First-principles data

ωB97M-V/SMD//B3LYP-D4 run on Si–O bond-breaking reaction in H3PO4-assisted aqueous hydrolysis of a low-k organosilicate, modeled by the Si(OSiH3)(CH3)2-OSiH3 cluster, adduct-free direct pathway, 1 M etchant, 3 added explicit waters (remark: this method missed its lab check) finished: electronic energy of the reactant complex relative to the isolated reactants = -38.9 kJ mol⁻¹, electronic energy of the transition state relative to the separated reactants (Si-O forms, Si-O breaks and 4 H transfers) = 43.8 kJ/mol, relative electronic energy of the product complex (separated reactants set to zero) = -29.8 kJ mol⁻¹
ωB97M-V/SMD//B3LYP-D4 run on the aqueous cleavage of the Si-N bond of SiF3-NH2 (a cluster model of silicon nitride) by HF with H3O⁺, 3 further explicit waters, etchant at 1 mol/L, its parts already together, associative path (remark: this method missed its lab check) finished: electronic energy of the reactant complex relative to the isolated reactants = -33.2 kJ mol⁻¹, TS1 electronic energy relative to infinitely separated reactants (Si-F bond forming, 2 H transfers) = -33.3 kJ mol⁻¹, electronic energy ΔE of the first intermediate (an adduct) with the separated reactants as zero = -128.6 kJ mol⁻¹, electronic energy change from the separated reactants to the second transition state, in which a new Si–O bond is formed = -122.0 kJ mol⁻¹, ΔE_elec of INT2 (adduct) vs. separated reactants = -152.1 kJ mol⁻¹, electronic energy of the third transition state relative to the separated reactants (Si-N breaks and 2 H transfers) = -72.3 kJ/mol
ωB97M-V/SMD//B3LYP-D4 run on Si-O hydrolysis of Si(OSiH3)2(NH2)-OSiH3 (SiON cluster model) by H2O(l), associative route in pure H₂O, 3 explicit waters in addition to the reactants (remark: this method missed its lab check) finished: electronic energy of the reactant complex relative to the isolated reactants = -28.3 kJ mol⁻¹, TS1 electronic energy relative to infinitely separated reactants (Si-O bond forming, 3 H transfers) = 18.7 kJ mol⁻¹, electronic energy change on forming the intermediate adduct from the isolated reactants = -77.0 kJ mol⁻¹, electronic energy ΔEel of the second TS (H transfer with rupture of the Si–O bond) referenced to the infinitely separated reactants = 9.3 kJ mol⁻¹, relative electronic energy of the product complex (separated reactants set to zero) = -67.1 kJ mol⁻¹
ωB97M-V/SMD//B3LYP-D4 run on aqueous cleavage of the Hf-N bond of Hf(NH2)3-NHHf(NH2)3 (a cluster model of a nitrogen-rich nitride of Hf) by HF with H3O⁺, extra explicit H2O: 3, etchant: 1 mol/L, preassociated, pathway: metal binds incoming ligand first (remark: this method missed its lab check; includes the metal's uptake of water; the metal may hold too few waters; forms with a further bridge, which can be much lower, were left out) finished: electronic energy of the reactant complex relative to the isolated reactants = -731.2 kJ mol⁻¹, electronic energy of transition state 1 (hafnium–fluorine bond formation) referenced to the infinitely separated reactants = -710.5 kJ mol⁻¹, ΔEel of the intermediate vs. separated reactants (scissile bond intact, new non-aqua ligand on the metal) = -798.1 kJ mol⁻¹, ΔE_elec of the Hf–N bond-breaking transition state TS2 vs. separated reactants = -739.5 kJ mol⁻¹, relative electronic energy of the product complex (separated reactants set to zero) = -774.9 kJ mol⁻¹
ωB97M-V/SMD//B3LYP-D4 run on aqueous cleavage of the Si-O bond of SiF3-OSi(CH3)3 (a cluster model of a silylated oxide or low-k film) by water, associative route in pure H₂O, 3 explicit waters in addition to the reactants (remark: this method missed its lab check) finished: electronic energy of the reactant complex relative to the isolated reactants = -23.7 kJ mol⁻¹, electronic energy of the first transition state relative to the separated reactants (2 Si-O bonds form) = 14.6 kJ/mol, electronic energy ΔE of the first intermediate (an adduct) with the separated reactants as zero = -39.3 kJ mol⁻¹, electronic energy ΔEel of the second TS (H transfer with rupture of the Si–O bond) referenced to the infinitely separated reactants = -4.9 kJ mol⁻¹, ΔE_elec of INT2 (adduct) vs. separated reactants = -37.1 kJ mol⁻¹, electronic energy of TS3 (H transfer) relative to the separated reactants = -20.5 kJ mol⁻¹
ωB97M-V/SMD//B3LYP-D4 run on H3PO4-assisted Si-O hydrolysis step in aqueous etching of SiO2 (modeled by the Si(OH)3-OSiF3 cluster), associative pathway, 3 additional explicit waters, etchant concentration 1 mol/L (remark: this method missed its lab check) finished: electronic energy of the reactant complex relative to the isolated reactants = -54.5 kJ mol⁻¹, electronic energy of transition state 1 (silicon–oxygen bond formation) referenced to the infinitely separated reactants = -27.9 kJ mol⁻¹, electronic energy ΔE of the first intermediate (an adduct) with the separated reactants as zero = -32.8 kJ mol⁻¹, electronic energy of TS2 (H transfer) relative to the separated reactants = -18.2 kJ mol⁻¹, ΔE_elec of INT2 (adduct) vs. separated reactants = -19.5 kJ mol⁻¹, electronic energy change from the separated reactants to the third transition state, in which the Si–O bond is cleaved and H is transferred = 1.7 kJ mol⁻¹
ωB97M-V/SMD//B3LYP-D4 run on neutral Ge–Si bond hydrolysis in GeHF2–SiH3 (SiGe cluster model) in water, associative route in pure H₂O, 3 explicit waters in addition to the reactants (remark: this method missed its lab check) finished: electronic energy of the reactant complex relative to the isolated reactants = -28.7 kJ mol⁻¹, ΔEel(separated reactants → TS1, Ge–O formation + H transfer) = 17.8 kJ mol⁻¹, electronic energy change on forming the intermediate adduct from the isolated reactants = -17.7 kJ mol⁻¹, electronic energy ΔEel of the second TS (H transfer with rupture of the Ge–Si bond) referenced to the infinitely separated reactants = 129.7 kJ mol⁻¹, relative electronic energy of the product complex (separated reactants set to zero) = -49.0 kJ mol⁻¹
ωB97M-V/SMD//B3LYP-D4 run on aqueous scission of the silicon–germanium bond in Si(GeH3)(OH)2-GeH3 (a molecular model for SiGe) by HF in the presence of H3O⁺, associative route in 1 M pre-associated etchant with 3 extra explicit solvent waters (remark: this method missed its lab check) finished: electronic energy of the reactant complex relative to the isolated reactants = -44.8 kJ mol⁻¹, ΔEel(separated reactants → TS1, Si–F formation + H transfer) = -5.4 kJ mol⁻¹, electronic energy ΔE of the first intermediate (an adduct) with the separated reactants as zero = -21.9 kJ mol⁻¹, ΔE_elec of the Si–Ge bond-breaking transition state TS2 vs. separated reactants = -5.5 kJ mol⁻¹, INT2 electronic energy relative to infinitely separated reactants (bond broken, new substituent on the central atom) = -12.1 kJ mol⁻¹, relative electronic energy of TS3 (transfer of 2 H, separated reactants = 0) = -6.5 kJ mol⁻¹
ωB97M-V/SMD//B3LYP-D4 run on wet-etch step in which HF in water breaks the Si-O bond of the SiO2 cluster model SiF3-OSiH3, associative pathway, 3 additional explicit waters, etchant concentration 1 mol/L (remark: this method missed its lab check) finished: electronic energy of the reactant complex relative to the isolated reactants = -26.2 kJ mol⁻¹, TS1 electronic energy relative to infinitely separated reactants (Si-F bond forming, 2 H transfers) = -21.3 kJ mol⁻¹, electronic energy ΔE of the first intermediate (an adduct) with the separated reactants as zero = -61.4 kJ mol⁻¹, electronic energy of the second transition state relative to the separated reactants (Si-O forms and H transfer) = -42.2 kJ/mol, ΔE_elec of INT2 (adduct) vs. separated reactants = -59.2 kJ mol⁻¹, electronic energy of TS3 (H transfer) relative to the separated reactants = -58.1 kJ mol⁻¹
ωB97M-V/SMD//B3LYP-D4 run on wet-etch step in which H3PO4 in water breaks the In-Sb bond of the InSb cluster model In(OH)2(H2O)-SbH2, plus 3 explicit H2O, etchant conc. 1 M, route beginning with attachment of the incoming group to the metal (remark: this method missed its lab check; includes the metal's uptake of water; the metal may hold too few waters) finished: electronic energy of the reactant complex relative to the isolated reactants = -132.8 kJ mol⁻¹, electronic energy of transition state 1 (indium–oxygen bond formation) referenced to the infinitely separated reactants = -103.6 kJ mol⁻¹, electronic energy of the first intermediate (bond intact, new non-water ligand on the metal) relative to the separated reactants = -150.2 kJ mol⁻¹, TS2 electronic energy (2 × H transfer, vs. free reactants) = -15.1 kJ mol⁻¹, Eel(INT2) − Eel(separated reactants) with the bond intact and a new non-H2O ligand on the metal = -66.5 kJ mol⁻¹, third-step (In–Sb bond scission) transition-state electronic energy relative to the reactants at infinite separation = -57.3 kJ mol⁻¹
ωB97M-V/SMD//B3LYP-D4 run on reaction in water of the OH⁻ anion with the silicon nitride model compound Si(NH2)2(OH)-NHSiH3 to break the Si–N bond, no further explicit waters, etchant at 1 mol/L, associative path (remark: this method missed its lab check; with so few waters the separated reactants lie too high, so the etchant seems too reactive) finished: electronic energy of the reactant complex relative to the isolated reactants = -62.6 kJ mol⁻¹, ΔEel(separated reactants → TS1, Si–O formation + H transfer) = -6.7 kJ mol⁻¹, electronic energy change on forming the intermediate adduct from the isolated reactants = -58.8 kJ mol⁻¹, electronic energy ΔEel of the second TS (H transfer with rupture of the Si–N bond) referenced to the infinitely separated reactants = 3.9 kJ mol⁻¹, relative electronic energy of the product complex (separated reactants set to zero) = -82.7 kJ mol⁻¹
ωB97M-V/SMD//B3LYP-D4 run on aqueous cleavage of the Si-O bond of C6H18O3Si3 (SMILES C[Si]1(C)O[Si](C)(C)[O:2][Si:1](C)(C)O1, between its mapped atoms) by water, pure water, 3 explicit water molecules added, direct reaction, no adduct formed (remark: this method missed its lab check) finished: electronic energy of the reactant complex relative to the isolated reactants = -29.5 kJ mol⁻¹, electronic energy of the transition state relative to the separated reactants (Si-O forms, Si-O breaks and 4 H transfers) = 89.2 kJ/mol, relative electronic energy of the product complex (separated reactants set to zero) = -36.9 kJ mol⁻¹
ωB97M-V/SMD//B3LYP-D4 run on aqueous-phase Si–O bond scission in the SiO2 cluster model SiF3-OSi(OH)3 by HF in the presence of HCl, associative route in 1 M pre-associated etchant with 3 extra explicit solvent waters (remark: this method missed its lab check) finished: electronic energy of the reactant complex relative to the isolated reactants = -54.7 kJ mol⁻¹, ΔEel(separated reactants → TS1, Si–F formation + H transfer) = -48.3 kJ mol⁻¹, electronic energy ΔE of the first intermediate (an adduct) with the separated reactants as zero = -82.0 kJ mol⁻¹, electronic energy of the second transition state relative to the separated reactants (Si-O forms and H transfer) = -49.0 kJ/mol, ΔE_elec of INT2 (adduct) vs. separated reactants = -61.9 kJ mol⁻¹, electronic energy of TS3 (H transfer) relative to the separated reactants = -63.5 kJ mol⁻¹
ωB97M-V/SMD//B3LYP-D4 run on the aqueous cleavage of the Si-N bond of Si(NHSiH3)2(NH2)-NH2 (a cluster model of silicon nitride) by HF, 3 further explicit waters, etchant at 1 mol/L, associative path (remark: this method missed its lab check) finished: electronic energy of the reactant complex relative to the isolated reactants = -59.8 kJ mol⁻¹, electronic energy of transition state 1 (silicon–fluorine bond formation) referenced to the infinitely separated reactants = -54.2 kJ mol⁻¹, electronic energy ΔE of the first intermediate (an adduct) with the separated reactants as zero = -118.1 kJ mol⁻¹, ΔE_elec of INT2 (adduct) vs. separated reactants = -117.7 kJ mol⁻¹, ΔE_elec of the Si–N bond-breaking transition state TS2 vs. separated reactants = -81.7 kJ mol⁻¹, relative electronic energy of the product complex (separated reactants set to zero) = -162.8 kJ mol⁻¹
ωB97M-V/SMD//B3LYP-D4 run on F⁻-induced Si–Ge bond scission in the SiGe model cluster SiH2(OH)-GeH3 in water, associative pathway, 3 additional explicit waters, etchant concentration 1 mol/L (remark: this method missed its lab check) finished: electronic energy of the reactant complex relative to the isolated reactants = -43.7 kJ mol⁻¹, electronic energy ΔE of the first intermediate (an adduct) with the separated reactants as zero = -42.6 kJ mol⁻¹, ΔE_elec of the Si–Ge bond-breaking transition state TS2 vs. separated reactants = -36.3 kJ mol⁻¹, INT2 electronic energy relative to infinitely separated reactants (bond broken, new substituent on the central atom) = -43.5 kJ mol⁻¹, electronic energy of TS3 (H transfer) relative to the separated reactants = -22.8 kJ mol⁻¹, relative electronic energy of the product complex (separated reactants set to zero) = -112.1 kJ mol⁻¹
ωB97M-V/SMD//B3LYP-D4 run on wet-etch step in which aqueous HF2⁻ cleaves the SiC or SiCO model cluster Si(OH)3-CH2SiH3 at the Si-C bond, associative pathway, 2 additional explicit waters, etchant concentration 1 mol/L (remark: this method missed its lab check) finished: electronic energy of the reactant complex relative to the isolated reactants = -50.6 kJ mol⁻¹, electronic energy of transition state 1 (silicon–fluorine bond formation) referenced to the infinitely separated reactants = -6.0 kJ mol⁻¹, electronic energy change on forming the intermediate adduct from the isolated reactants = -27.8 kJ mol⁻¹, electronic energy ΔEel of the second TS (H transfer with rupture of the Si–C bond) referenced to the infinitely separated reactants = 94.5 kJ mol⁻¹, relative electronic energy of the product complex (separated reactants set to zero) = -136.1 kJ mol⁻¹
ωB97M-V/SMD//B3LYP-D4 run on aqueous cleavage of the Si-B bond of Si(OH)3-BH3⁻ (a cluster model of boron-doped silicon) by HF, adduct-free direct pathway, 1 M etchant, 3 added explicit waters (remark: this method missed its lab check) finished: electronic energy of the reactant complex relative to the isolated reactants = -36.4 kJ mol⁻¹, electronic energy of the first transition state relative to the separated reactants (H transfer) = 26.4 kJ/mol, electronic energy of the intermediate relative to the separated reactants (with the bond whole) = -47.5 kJ/mol, electronic energy of the second transition state relative to the separated reactants (Si-F forms and Si-B breaks) = -19.1 kJ/mol, relative electronic energy of the product complex (separated reactants set to zero) = -157.2 kJ mol⁻¹
ωB97M-V/SMD//B3LYP-D4 run on aqueous-phase Si–C bond cleavage by H2O in Si(OH)3-C(SiH3)3 (SiC or SiCO cluster model), pure water, 3 explicit water molecules added, direct reaction, no adduct formed (remark: this method missed its lab check) finished: electronic energy of the reactant complex relative to the isolated reactants = -40.5 kJ mol⁻¹, electronic energy of the transition state relative to the separated reactants (Si-O forms, Si-C breaks and 4 H transfers) = 72.7 kJ/mol, relative electronic energy of the product complex (separated reactants set to zero) = -106.1 kJ mol⁻¹
ωB97M-V/SMD//B3LYP-D4 run on the aqueous cleavage of the Si-Ge bond of SiH2(OH)-GeH3 (a cluster model of SiGe) by OH⁻, 3 further explicit waters, etchant at 1 mol/L, associative path (remark: this method missed its lab check) finished: electronic energy of the reactant complex relative to the isolated reactants = -74.2 kJ mol⁻¹, electronic energy of transition state 1 (silicon–oxygen bond formation) referenced to the infinitely separated reactants = -28.1 kJ mol⁻¹, electronic energy ΔE of the first intermediate (an adduct) with the separated reactants as zero = -65.8 kJ mol⁻¹, ΔE_elec of the Si–Ge bond-breaking transition state TS2 vs. separated reactants = -62.3 kJ mol⁻¹, INT2 electronic energy relative to infinitely separated reactants (bond broken, new substituent on the central atom) = -102.9 kJ mol⁻¹, electronic energy of TS3 (H transfer) relative to the separated reactants = -71.8 kJ mol⁻¹
ωB97M-V/SMD//B3LYP-D4 run on aqueous cleavage of the Si-N bond of Si(OH)2-NH in the ring Si(OH)2NH(SiH2NH) (a cluster model of silicon nitride) by water, associative route in pure H₂O, 3 explicit waters in addition to the reactants (remark: this method missed its lab check) finished: electronic energy of the reactant complex relative to the isolated reactants = -36.9 kJ mol⁻¹, electronic energy of transition state 1 (silicon–oxygen bond formation) referenced to the infinitely separated reactants = -20.4 kJ mol⁻¹, electronic energy change on forming the intermediate adduct from the isolated reactants = -24.1 kJ mol⁻¹, ΔE‡_elec (separated reactants → TS2, Si–N bond rupture, 3 × H transfer) = -19.6 kJ mol⁻¹, relative electronic energy of the product complex (separated reactants set to zero) = -147.0 kJ mol⁻¹
ωB97M-V/SMD//B3LYP-D4 run on aqueous cleavage of the Al-N bond of [Al(OH)3-NH2]⁻ (a cluster model of AlN in an alkali) by water, model with 3 extra explicit waters, bond hydrolysis in pure water (remark: this method missed its lab check; includes the metal's uptake of water; the metal may hold too few waters) finished: electronic energy of the reactant complex relative to the isolated reactants = -117.5 kJ mol⁻¹, Eel(TS) − ΣE_el(isolated reactants) for Al–N cleavage = -100.8 kJ mol⁻¹, relative electronic energy of the product complex (separated reactants set to zero) = -116.2 kJ mol⁻¹
ωB97M-V/SMD//B3LYP-D4 run on Si–Si bond cleavage by water in the presence of aqueous F⁻ in the Si model cluster Si(OH)3-SiH3, associative pathway, 3 additional explicit waters, etchant concentration 1 mol/L (remark: this method missed its lab check) finished: electronic energy of the reactant complex relative to the isolated reactants = -58.6 kJ mol⁻¹, electronic energy of transition state 1 (silicon–oxygen bond formation) referenced to the infinitely separated reactants = -12.4 kJ mol⁻¹, electronic energy ΔE of the first intermediate (an adduct) with the separated reactants as zero = -15.5 kJ mol⁻¹, electronic energy of the second transition state relative to the separated reactants (Si-Si breaks and H transfer) = 11.9 kJ/mol, INT2 electronic energy relative to infinitely separated reactants (bond broken, new substituent on the central atom) = -17.1 kJ mol⁻¹, relative electronic energy of TS3 (transfer of 3 H, separated reactants = 0) = -5.6 kJ mol⁻¹
ωB97M-V/SMD//B3LYP-D4 run on hydrolytic cleavage of the silicon–oxygen bond of the SiO2 model compound Si(OH)3-OSiH3 by H3O⁺ in aqueous acid, no further explicit waters, etchant at 1 mol/L, associative path (remark: this method missed its lab check; with so few waters the separated reactants lie too high, so the etchant seems too reactive) finished: electronic energy of the reactant complex relative to the isolated reactants = -37.0 kJ mol⁻¹, electronic energy of transition state 1 (silicon–oxygen bond formation) referenced to the infinitely separated reactants = 39.7 kJ mol⁻¹, electronic energy change on forming the intermediate adduct from the isolated reactants = 2.0 kJ mol⁻¹, ΔE_elec of the Si–O bond-breaking transition state TS2 vs. separated reactants = 29.9 kJ mol⁻¹, relative electronic energy of the product complex (separated reactants set to zero) = 0.6 kJ mol⁻¹
ωB97M-V/SMD//B3LYP-D4 run on cleavage of the Si–H bond in the SiGe cluster model Si(GeH3)(OH)2–H by HF in aqueous solution, associative pathway, 3 additional explicit waters, etchant concentration 1 mol/L (remark: this method missed its lab check) finished: electronic energy of the reactant complex relative to the isolated reactants = -37.9 kJ mol⁻¹, TS1 electronic energy relative to infinitely separated reactants (Si-F bond forming, 2 H transfers) = -4.0 kJ mol⁻¹, electronic energy change on forming the intermediate adduct from the isolated reactants = -18.9 kJ mol⁻¹, electronic energy of transition state 2, where the silicon–hydrogen bond breaks and hydrogen is transferred, relative to infinitely separated reactants = 12.9 kJ mol⁻¹, relative electronic energy of the product complex (separated reactants set to zero) = -118.8 kJ mol⁻¹